{"formula": "orthorhombic Pb2TiZrO6", "sg": "Amm2", "xc": "optB86b-vdW", "hole mass (harmonic mean over directions) [m_e]": 0.557}